DFT results

* perite BiPbO2Cl: vdW-DF2 formation enthalpy -1.51 eV/atom